At the r²SCAN level, an O atom (bonded to 1 Ga and 2 Zn; 2.85 Å from the defect) at an O vacancy (charge 0; the missing O was bonded to 3 Ga; nearest metals Ga at 1.4 Å, Ga at 1.5 Å, Ga at 2.8 Å, Ga at 3.4 Å and Ga at 3.6 Å) in amorphous Ga-Zn-O with Ga:Zn = 2:1 (remark: not checked against measurements; a learned potential made the glass; includes a lasting rearrangement of the glass; with the core hole its sign may differ) shows an initial-state O 1s binding-energy shift (relative to its element's mean in the defect-free film) of -0.83 eV and an initial-state O 1s binding-energy shift (relative to the same atom without the defect) of -0.30 eV.

At the r²SCAN level, an O atom (bonded to 4 Zn; 3.49 Å from the defect) at an O vacancy holding one H (charge -1; as H on metal; the missing O was bonded to 1 Ga and 3 Zn; nearest metals Zn at 1.5 Å, Ga at 1.7 Å, Zn at 2.0 Å, Zn at 2.3 Å and Ga at 3.4 Å) in a-InGaZnO (In:Ga:Zn = 1:3:6) (remark: not checked against measurements; a learned potential made the glass; metals trap two of the electrons, and in HSE06 such forms are almost never as stable as charge +1; without the cell's charged background, about 0.2 eV higher per unit of positive charge; with the core hole its sign may differ) shows an initial-state O 1s binding-energy shift (relative to its element's mean in the defect-free film) of 0.27 eV and an initial-state O 1s binding-energy shift (relative to the same atom without the defect) of 0.05 eV.

At the r²SCAN level, an O atom (bonded to 2 In and 2 Ga; 3.94 Å from the defect) at interstitial H (charge -1; as H on metal; nearest metals Ga at 1.7 Å, Ga at 1.9 Å, Ga at 2.8 Å, Ga at 2.9 Å and In at 3.3 Å) in amorphous In-Ga-Zn oxide (In:Ga:Zn = 3:2:1) (remark: not checked against measurements; a learned potential made the glass; usually not the lowest form at this charge; without the cell's charged background, about 0.2 eV higher per unit of positive charge; with the core hole its sign may differ) shows an initial-state O 1s binding-energy shift (relative to its element's mean in the defect-free film) of -0.02 eV and an initial-state O 1s binding-energy shift (relative to the same atom without the defect) of -0.14 eV.

According to r²SCAN, an O atom (neighbours Ga at 1.84 Å (which has 4 O), In at 2.11 Å (5 O), In at 2.17 Å (5 O); 2.37 Å from the defect) at an O vacancy holding one H (charge +1; as H on metal; the missing O was bonded to 1 In, 1 Ga and 2 Zn; nearest metals Zn at 1.8 Å, Zn at 1.9 Å, In at 2.2 Å, Ga at 2.3 Å and Zn at 3.4 Å) in amorphous In-Ga-Zn oxide (In:Ga:Zn = 2:1:3) (remark: not checked against measurements; a learned potential made the glass; without the cell's charged background, about 0.2 eV higher per unit of positive charge; with the core hole its sign may differ) has an initial-state O 1s binding-energy shift (relative to its element's mean in the defect-free film) of 0.23 eV and an initial-state O 1s binding-energy shift (relative to the same atom without the defect) of 0.77 eV.

According to r²SCAN, an O atom (neighbours Zn at 1.91 Å (which has 4 O), Zn at 1.92 Å (4 O), Zn at 1.95 Å (3 O), Zn at 2.01 Å (4 O); 2.63 Å from the defect) at an O vacancy holding one H (charge +1; as H on metal; the missing O was bonded to 4 Zn; nearest metals Zn at 1.9 Å, Zn at 2.0 Å, Zn at 2.0 Å, Zn at 2.6 Å and In at 3.0 Å) in amorphous In-Zn-O with In:Zn = 1:5 (remark: not checked against measurements; a learned potential made the glass; without the cell's charged background, about 0.2 eV higher per unit of positive charge; with the core hole its sign may differ) has an initial-state O 1s binding-energy shift (relative to its element's mean in the defect-free film) of 0.23 eV and an initial-state O 1s binding-energy shift (relative to the same atom without the defect) of 0.40 eV.

According to r²SCAN, an O atom (bonded to 3 In; 3.00 Å from the defect) at an O vacancy (charge +2; the missing O was bonded to 3 In and 1 Ga; nearest metals In at 2.4 Å, In at 2.4 Å, Ga at 2.5 Å, In at 2.6 Å and Ga at 3.1 Å) in amorphous In-Ga-O with In:Ga = 1:1 (remark: not checked against measurements; a learned potential made the glass; includes a lasting rearrangement of the glass; without the cell's charged background, about 0.2 eV higher per unit of positive charge; with the core hole its sign may differ) has an initial-state O 1s binding-energy shift (relative to its element's mean in the defect-free film) of -0.39 eV and an initial-state O 1s binding-energy shift (relative to the same atom without the defect) of 0.01 eV.

At the r²SCAN level, an O atom (bonded to 2 In and 2 Zn; 3.18 Å from the defect) at interstitial H (charge -1; as H on metal; nearest metals In at 1.9 Å, In at 2.0 Å, Zn at 2.5 Å, Zn at 2.8 Å and In at 3.0 Å) in amorphous In-Zn-O with In:Zn = 2:1 (remark: not checked against measurements; a learned potential made the glass; usually not the lowest form at this charge; without the cell's charged background, about 0.2 eV higher per unit of positive charge; with the core hole its sign may differ) shows an initial-state O 1s binding-energy shift (relative to its element's mean in the defect-free film) of 0.36 eV and an initial-state O 1s binding-energy shift (relative to the same atom without the defect) of 0.15 eV.

At the r²SCAN level, an O atom (bonded to 3 Ga; 3.67 Å from the defect) at an O vacancy holding one H (charge +1; as H on metal; the missing O was bonded to 1 In, 1 Ga and 2 Zn; nearest metals Zn at 1.9 Å, Zn at 1.9 Å, In at 2.2 Å, Ga at 2.5 Å and Ga at 3.6 Å) in a-InGaZnO (In:Ga:Zn = 1:4:1) (remark: not checked against measurements; a learned potential made the glass; without the cell's charged background, about 0.2 eV higher per unit of positive charge; with the core hole its sign may differ) shows an initial-state O 1s binding-energy shift (relative to its element's mean in the defect-free film) of 0.39 eV and an initial-state O 1s binding-energy shift (relative to the same atom without the defect) of 0.05 eV.

According to r²SCAN, an O atom (bonded to 4 In; 3.95 Å from the defect) at interstitial H (charge -1; as H on metal; nearest metals In at 1.8 Å, In at 1.9 Å, In at 3.0 Å, In at 3.1 Å and In at 3.1 Å) in amorphous In-Ga-O with In:Ga = 3:1 (remark: not checked against measurements; a learned potential made the glass; usually not the lowest form at this charge; without the cell's charged background, about 0.2 eV higher per unit of positive charge; with the core hole its sign may differ) has an initial-state O 1s binding-energy shift (relative to its element's mean in the defect-free film) of -0.06 eV and an initial-state O 1s binding-energy shift (relative to the same atom without the defect) of 0.03 eV.

According to r²SCAN, an O atom (neighbours Zn at 1.92 Å (which has 4 O), Zn at 1.97 Å (4 O), Zn at 2.00 Å (4 O), In at 2.32 Å (6 O)) in a-InGaZnO (In:Ga:Zn = 5:1:3) (quenched structure 5, no defects) (remark: not checked against measurements; a learned potential made the glass) has an initial-state O 1s binding-energy shift (relative to its element's mean in the defect-free film) of 0.00 eV.

At the r²SCAN level, an O atom (bonded to 1 In and 3 Zn; 3.09 Å from the defect) at an O vacancy (charge 0; the missing O was bonded to 1 In and 3 Zn; nearest metals Zn at 1.5 Å, Zn at 1.6 Å, Zn at 1.6 Å, In at 2.4 Å and Zn at 3.6 Å) in a-InGaZnO (In:Ga:Zn = 1:1:4) (remark: not checked against measurements; a learned potential made the glass; with the core hole its sign may differ) shows an initial-state O 1s binding-energy shift (relative to its element's mean in the defect-free film) of 0.00 eV and an initial-state O 1s binding-energy shift (relative to the same atom without the defect) of -0.16 eV.

At the r²SCAN level, an O atom (bonded to 1 In and 2 Ga; to 2 In and 2 Ga without the defect; 3.28 Å from the defect) at an O vacancy holding one H (charge +1; as H on metal; the missing O was bonded to 1 In, 1 Ga and 2 Zn; nearest metals Zn at 1.9 Å, Zn at 2.0 Å, Ga at 2.1 Å, In at 2.4 Å and In at 3.3 Å) in a-InGaZnO (In:Ga:Zn = 2:3:1) (remark: not checked against measurements; a learned potential made the glass; without the cell's charged background, about 0.2 eV higher per unit of positive charge; with the core hole its sign may differ) shows an initial-state O 1s binding-energy shift (relative to its element's mean in the defect-free film) of 0.65 eV and an initial-state O 1s binding-energy shift (relative to the same atom without the defect) of -0.13 eV.

At the r²SCAN level, an O atom (neighbours Ga at 1.83 Å (which has 4 O), Ga at 1.89 Å (5 O), Ga at 1.93 Å (3 O); 3.0 Å from the defect) at an O vacancy (charge 0; the missing O was bonded to 3 Ga; nearest metals Ga at 1.5 Å, Ga at 1.6 Å, Ga at 2.3 Å, Ga at 3.4 Å and Ga at 3.4 Å) in amorphous Ga-Zn-O with Ga:Zn = 5:1 (remark: not checked against measurements; a learned potential made the glass; with the core hole its sign may differ) shows an initial-state O 1s binding-energy shift (relative to its element's mean in the defect-free film) of -0.09 eV and an initial-state O 1s binding-energy shift (relative to the same atom without the defect) of -0.46 eV.

According to r²SCAN, an O atom (bonded to 4 In; 2.98 Å from the defect) at an O vacancy holding one H (charge +1; as H on metal; the missing O was bonded to 2 In and 2 Ga; nearest metals Ga at 1.9 Å, In at 2.1 Å, In at 2.3 Å, Ga at 2.5 Å and Ga at 3.7 Å) in amorphous In-Ga oxide (In:Ga = 1:2) (remark: not checked against measurements; a learned potential made the glass; the structure isn't a minimum in HSE06; without the cell's charged background, about 0.2 eV higher per unit of positive charge; with the core hole its sign may differ) has an initial-state O 1s binding-energy shift (relative to its element's mean in the defect-free film) of -0.05 eV and an initial-state O 1s binding-energy shift (relative to the same atom without the defect) of 0.02 eV.

According to r²SCAN, an O atom (bonded to 3 Ga; 2.84 Å from the defect) at an O vacancy (charge +2; the missing O was bonded to 3 Ga; nearest metals Ga at 2.2 Å, Ga at 2.5 Å, Ga at 2.5 Å, Ga at 3.0 Å and Ga at 3.6 Å) in amorphous Ga2O3 (remark: not checked against measurements; a learned potential made the glass; without the cell's charged background, about 0.2 eV higher per unit of positive charge; with the core hole its sign may differ) has an initial-state O 1s binding-energy shift (relative to its element's mean in the defect-free film) of 0.77 eV and an initial-state O 1s binding-energy shift (relative to the same atom without the defect) of 0.12 eV.

According to r²SCAN, an O atom (bonded to 3 In; 2.91 Å from the defect) at two interstitial H from a split H2 (charge 0; as one H on metal and a hydroxyl; the metals nearest to either H are In at 1.7 Å, Ga at 2.5 Å, In at 2.7 Å, In at 2.8 Å and In at 3.0 Å) in amorphous In-Ga oxide (In:Ga = 2:1) (remark: not checked against measurements; a learned potential made the glass; with the core hole its sign may differ) has an initial-state O 1s binding-energy shift (relative to its element's mean in the defect-free film) of -0.62 eV and an initial-state O 1s binding-energy shift (relative to the same atom without the defect) of -0.31 eV.

According to r²SCAN, an O atom (bonded to 4 In; 3.78 Å from the defect) at an O vacancy (charge 0; the missing O was bonded to 2 In and 2 Zn; nearest metals In at 1.9 Å, In at 1.9 Å, Zn at 2.2 Å, Zn at 2.3 Å and Ga at 3.4 Å) in amorphous InGaZnO4 cooled from the melt at 3 K/ps (remark: not checked against measurements; a learned potential made the glass; with the core hole its sign may differ) has an initial-state O 1s binding-energy shift (relative to its element's mean in the defect-free film) of 0.20 eV and an initial-state O 1s binding-energy shift (relative to the same atom without the defect) of -0.20 eV.

At the r²SCAN level, an O atom (bonded to 1 In, 1 Ga and 1 Zn; 1.85 Å from the defect) at interstitial H (charge +1; as a hydroxyl; nearest metals Ga at 2.6 Å, In at 2.7 Å, In at 2.8 Å, In at 2.9 Å and Zn at 3.3 Å) in a-InGaZnO (In:Ga:Zn = 5:1:6) (remark: not checked against measurements; a learned potential made the glass; without the cell's charged background, about 0.2 eV higher per unit of positive charge; with the core hole its sign may differ) shows an initial-state O 1s binding-energy shift (relative to its element's mean in the defect-free film) of 0.00 eV and an initial-state O 1s binding-energy shift (relative to the same atom without the defect) of 0.29 eV.

According to r²SCAN, an O atom (neighbours Zn at 1.96 Å (which has 4 O), Zn at 2.01 Å (4 O), Zn at 2.02 Å (4 O), In at 2.13 Å (5 O)) in amorphous In-Zn-O with In:Zn = 1:2 (quenched structure 6, no defects) (remark: not checked against measurements; a learned potential made the glass) has an initial-state O 1s binding-energy shift (relative to its element's mean in the defect-free film) of 0.27 eV.

According to r²SCAN, an O atom (bonded to 3 Ga; 2.96 Å from the defect) at an O vacancy holding one H (charge -1; as H on metal; the missing O was bonded to 1 In and 2 Ga; nearest metals Ga at 1.6 Å, In at 1.7 Å, Ga at 2.2 Å, Ga at 3.3 Å and In at 3.4 Å) in amorphous In-Ga-O with In:Ga = 1:5 (remark: not checked against measurements; a learned potential made the glass; metals trap two of the electrons, and in HSE06 such forms are almost never as stable as charge +1; includes a lasting rearrangement of the glass; without the cell's charged background, about 0.2 eV higher per unit of positive charge; with the core hole its sign may differ) has an initial-state O 1s binding-energy shift (relative to its element's mean in the defect-free film) of 0.42 eV and an initial-state O 1s binding-energy shift (relative to the same atom without the defect) of 0.26 eV.

At the r²SCAN level, an O atom (bonded to 2 Ga and 1 Zn; 2.83 Å from the defect) at an O vacancy holding one H (charge -1; as H on metal; the missing O was bonded to 1 Ga and 3 Zn; nearest metals Zn at 1.8 Å, Zn at 1.9 Å, Zn at 1.9 Å, Ga at 2.3 Å and Zn at 3.2 Å) in amorphous Ga-Zn-O with Ga:Zn = 1:2 (remark: not checked against measurements; a learned potential made the glass; metals trap two of the electrons, and in HSE06 such forms are almost never as stable as charge +1; without the cell's charged background, about 0.2 eV higher per unit of positive charge; with the core hole its sign may differ) shows an initial-state O 1s binding-energy shift (relative to its element's mean in the defect-free film) of -0.05 eV and an initial-state O 1s binding-energy shift (relative to the same atom without the defect) of -0.15 eV.

At the r²SCAN level, an O atom (neighbours Ga at 1.83 Å (which has 4 O), Ga at 1.90 Å (5 O), Zn at 2.02 Å (3 O); 3.66 Å from the defect) at an O vacancy holding one H (charge -1; as H on metal; the missing O was bonded to 1 In, 1 Ga and 1 Zn; nearest metals Ga at 1.8 Å, Zn at 2.1 Å, In at 2.6 Å, Zn at 3.0 Å and Ga at 3.2 Å) in a-InGaZnO (In:Ga:Zn = 1:2:1) (remark: not checked against measurements; a learned potential made the glass; it may ionize in a larger cell; metals trap two of the electrons, and in HSE06 such forms are almost never as stable as charge +1; without the cell's charged background, about 0.2 eV higher per unit of positive charge; with the core hole its sign may differ) shows an initial-state O 1s binding-energy shift (relative to its element's mean in the defect-free film) of -0.78 eV and an initial-state O 1s binding-energy shift (relative to the same atom without the defect) of -0.76 eV.

According to r²SCAN, an O atom (bonded to 2 In and 2 Zn; 2.59 Å from the defect) at an O vacancy (charge +2; the missing O was bonded to 4 In; nearest metals In at 2.3 Å, In at 2.7 Å, In at 2.7 Å, In at 2.8 Å and In at 3.4 Å) in amorphous In-Zn-O with In:Zn = 5:1 (remark: not checked against measurements; a learned potential made the glass; without the cell's charged background, about 0.2 eV higher per unit of positive charge; with the core hole its sign may differ) has an initial-state O 1s binding-energy shift (relative to its element's mean in the defect-free film) of 0.32 eV and an initial-state O 1s binding-energy shift (relative to the same atom without the defect) of 0.38 eV.

At the r²SCAN level, an O atom (neighbours Zn at 1.96 Å (which has 3 O), Ga at 2.03 Å (3 O), In at 2.13 Å (5 O), Zn at 2.19 Å (4 O); 2.96 Å from the defect) at an O vacancy (charge 0; the missing O was bonded to 2 In, 1 Ga and 1 Zn; nearest metals Ga at 1.6 Å, In at 1.9 Å, Zn at 2.3 Å, In at 2.7 Å and Ga at 3.0 Å) in a-InGaZnO (In:Ga:Zn = 1:1:2) (remark: not checked against measurements; a learned potential made the glass; includes a lasting rearrangement of the glass; with the core hole its sign may differ) shows an initial-state O 1s binding-energy shift (relative to its element's mean in the defect-free film) of 0.54 eV and an initial-state O 1s binding-energy shift (relative to the same atom without the defect) of 0.49 eV.

At the r²SCAN level, an O atom (bonded to 2 In and 2 Zn; to 2 In and 1 Zn without the defect; 3.62 Å from the defect) at an O vacancy with one H 4.2 Å away (charge -1; as H on metal; the missing O was bonded to 1 In and 2 Ga; the metals nearest to the vacant site are Zn at 1.7 Å, In at 1.8 Å, In at 2.3 Å, In at 2.4 Å and Ga at 3.5 Å) in a-InGaZnO (In:Ga:Zn = 4:1:1) (remark: not checked against measurements; a learned potential made the glass; metals trap two of the electrons, and in HSE06 such forms are almost never as stable as charge +1; without the cell's charged background, about 0.2 eV higher per unit of positive charge; with the core hole its sign may differ) shows an initial-state O 1s binding-energy shift (relative to its element's mean in the defect-free film) of 0.13 eV and an initial-state O 1s binding-energy shift (relative to the same atom without the defect) of 0.09 eV.

At the r²SCAN level, an O atom (bonded to 3 In; 2.26 Å from the defect) at an O vacancy holding two H (charge +2; as one H on metal and a hydroxyl; the missing O was bonded to 2 In and 1 Ga; nearest metals Ga at 1.8 Å, In at 2.0 Å, In at 2.3 Å, In at 3.2 Å and In at 3.5 Å) in a-InGaZnO (In:Ga:Zn = 10:1:1) (remark: not checked against measurements; a learned potential made the glass; without the cell's charged background, about 0.2 eV higher per unit of positive charge; with the core hole its sign may differ) shows an initial-state O 1s binding-energy shift (relative to its element's mean in the defect-free film) of -0.03 eV and an initial-state O 1s binding-energy shift (relative to the same atom without the defect) of 0.10 eV.

According to r²SCAN, an O atom (bonded to 3 In and 1 Zn; 3.64 Å from the defect) at interstitial H (charge -1; as H on metal; nearest metals In at 1.8 Å, In at 2.2 Å, In at 2.8 Å, Ga at 3.6 Å and In at 3.6 Å) in a-InGaZnO (In:Ga:Zn = 3:1:1) (remark: not checked against measurements; a learned potential made the glass; the structure isn't a minimum in HSE06; usually not the lowest form at this charge; includes a lasting rearrangement of the glass; without the cell's charged background, about 0.2 eV higher per unit of positive charge; with the core hole its sign may differ) has an initial-state O 1s binding-energy shift (relative to its element's mean in the defect-free film) of -0.10 eV and an initial-state O 1s binding-energy shift (relative to the same atom without the defect) of 0.03 eV.

At the r²SCAN level, an O atom (bonded to 1 In and 2 Zn; 1.98 Å from the defect) at interstitial H (charge -1; as a hydroxyl; nearest metals Zn at 2.4 Å, Zn at 2.5 Å, Zn at 2.8 Å, Zn at 2.8 Å and Zn at 2.8 Å) in amorphous In-Zn-O with In:Zn = 1:1 (remark: not checked against measurements; a learned potential made the glass; it may ionize in a larger cell; metals trap two of the electrons, and in HSE06 such forms are almost never as stable as charge +1; without the cell's charged background, about 0.2 eV higher per unit of positive charge; with the core hole its sign may differ) shows an initial-state O 1s binding-energy shift (relative to its element's mean in the defect-free film) of 0.17 eV and an initial-state O 1s binding-energy shift (relative to the same atom without the defect) of 0.17 eV.

According to r²SCAN, an O atom (neighbours Ga at 1.82 Å (which has 3 O), Ga at 1.91 Å (4 O), Zn at 1.96 Å (4 O); 2.69 Å from the defect) at an O vacancy with one H 2.2 Å away (charge -1; as H on metal; the missing O was bonded to 3 Ga; the metals nearest to the vacant site are Ga at 1.6 Å, Ga at 1.6 Å, Ga at 2.5 Å, Ga at 3.2 Å and Ga at 3.3 Å) in a-InGaZnO (In:Ga:Zn = 1:3:2) (remark: not checked against measurements; a learned potential made the glass; metals trap two of the electrons, and in HSE06 such forms are almost never as stable as charge +1; without the cell's charged background, about 0.2 eV higher per unit of positive charge; with the core hole its sign may differ) has an initial-state O 1s binding-energy shift (relative to its element's mean in the defect-free film) of -0.60 eV and an initial-state O 1s binding-energy shift (relative to the same atom without the defect) of -0.76 eV.

According to r²SCAN, an O atom (bonded to 4 Zn; 2.95 Å from the defect) at an O vacancy holding one H (charge -1; as H on metal; the missing O was bonded to 2 In and 2 Zn; nearest metals Zn at 1.9 Å, In at 1.9 Å, Zn at 2.1 Å, In at 2.4 Å and Zn at 2.7 Å) in amorphous In-Zn oxide (In:Zn = 1:3) (remark: not checked against measurements; a learned potential made the glass; it may ionize in a larger cell; metals trap two of the electrons, and in HSE06 such forms are almost never as stable as charge +1; without the cell's charged background, about 0.2 eV higher per unit of positive charge; with the core hole its sign may differ) has an initial-state O 1s binding-energy shift (relative to its element's mean in the defect-free film) of -0.26 eV and an initial-state O 1s binding-energy shift (relative to the same atom without the defect) of -0.10 eV.

At the r²SCAN level, an O atom (bonded to 1 Ga and 3 Zn; to 1 Ga and 2 Zn without the defect; 3.02 Å from the defect) at an O vacancy holding two H (charge 0; as two H on metals; the missing O was bonded to 2 Ga and 1 Zn; nearest metals Ga at 1.7 Å, Ga at 2.9 Å, Ga at 3.1 Å, Zn at 3.6 Å and Ga at 3.7 Å) in amorphous Ga-Zn-O with Ga:Zn = 1:1 (remark: not checked against measurements; a learned potential made the glass; includes a lasting rearrangement of the glass; with the core hole its sign may differ) shows an initial-state O 1s binding-energy shift (relative to its element's mean in the defect-free film) of -0.27 eV and an initial-state O 1s binding-energy shift (relative to the same atom without the defect) of -0.03 eV.

At the r²SCAN level, an O atom (bonded to 3 In; 3.07 Å from the defect) at interstitial H (charge +1; as a hydroxyl; nearest metals In at 2.6 Å, In at 2.7 Å, In at 2.7 Å, In at 2.9 Å and In at 2.9 Å) in amorphous In2O3 (remark: not checked against measurements; a learned potential made the glass; without the cell's charged background, about 0.2 eV higher per unit of positive charge; with the core hole its sign may differ) shows an initial-state O 1s binding-energy shift (relative to its element's mean in the defect-free film) of -0.23 eV and an initial-state O 1s binding-energy shift (relative to the same atom without the defect) of 0.01 eV.